DFT results

CaY₂Se₄ (#10) | r2SCAN | electronic contribution to the dielectric constant from r2SCAN: 5.89
CsHgIn₂Sb₃ (#131) | r2SCAN+rVV10 | cell volume per atom: 37.2 Å^3/atom